| formula | system | functional | remark | result |
|---|---|---|---|---|
| amorphous SiO₂ surface carrying 4.1 × 10¹⁴ OH/cm² | band of the O-H stretch of weakly hydrogen-bonded OH bonded to Si (one mode per cell) at the reacting site after the step O-H* + SiCl4 → O-SiCl3* + HCl, 1.5 nm² surface cell | PBEsol | not checked against measurements; one small patch, and a learned potential made the glass; the product may have lower forms; rough, from few k-points | IR intensity per cell summed over both in-plane directions 1000 km/mol |
| amorphous Al2O3 with 7.2 OH per nm² | band of the symmetric Al-O stretch of OH bonded to two Al (mixed with the skeletal bend at Al bonded to five O; one mode per cell), 1.1 nm² cell | PBEsol | not checked against measurements; one small patch, and a learned potential made the glass; less sure, as it couples to atoms that were held; rough, from few k-points | IR intensity per cell summed over both in-plane directions 39 km/mol |
| otherwise hydrogen-covered silicon (110) face | band of the Si-H stretch of SiH bonded to Si (one mode per cell) at the reacting site after the step SiH3* → SiH* + H2(g) (at two bonded surface atoms (Si-SiH3 and Si-H)), 1.3 nm² surface cell | PBEsol | not checked against measurements; the product may have lower forms; rough, from few k-points | IR intensity per cell summed over both in-plane directions 250 km/mol |
| β-Si₃N₄(0001) surface terminated with 6.0 NH₂ and 6.0 NH per nm² | band of the symmetric Si-N stretch of NH bonded to two Si (mixed with the rock of CH3 bonded to Si; symmetric Si-C stretch of CH3 bonded to Si; one mode per cell) at the reacting site after the step N-H* + SiMe2(NMe2)2 → N-SiMe2(NMe2)* + HNMe2, 1.5 nm² surface cell | PBEsol | not checked against measurements; the product may have lower forms; less sure, as it couples to atoms that were held; rough, from few k-points | IR intensity per cell summed over both in-plane directions 26 km/mol |
| hydroxylated monoclinic HfO2(-111), with 2.3 terminal OH and 2.3 bridging OH per nm² | band of the skeletal bend at W bonded to five F and two O (mixed with the skeletal bend at Hf bonded to F and six O; the 3rd highest in wavenumber of 3 such; one mode per cell) at the reacting site after the step O-H* + WF6 → O-WF5* + HF, 1.3 nm² cell | PBEsol | not checked against measurements; the product may have lower forms; less sure, as it couples to atoms that were held | out-of-plane IR intensity per cell 15 km/mol |